compound; system; method; remark; energy of molecular adsorption, with negative values meaning bound [eV]
amorphous Al2O3 with 7.2 OH/nm²; "trimethylgallium adsorbed on a full inhibitor layer of (dimethylamino)trimethylsilane (bound by SiMe3(NMe2) + H* → SiC3H9* + C2H7N; 2.7 per nm²), less one molecule per cell,, A = 1.11 nm² per cell"; HSE06-D3(BJ)//r2SCAN+rVV10; "not checked against measurements; one patch of a glass that a learned potential made; the slab has a lower form"; -1.31